Task: estimate the rev-vdW-DF2 result for the band of the Si-O stretch of OH bonded to Si (mixed with the bend of OH bonded to Si; motion of the slab's own bonds; the lower in wavenumber of 2 such; one mode per cell) at the reacting site before the step O-MoOCl3* + H → O-MoOCl2* + HCl (earlier: MoOCl4 binds at O-H and loses Cl as HCl) on α-cristobalite SiO2(101) with 4.9 single silanols per nm² (1.6 nm² cell).
Answer: mean length of the stretching bonds 1.645 Å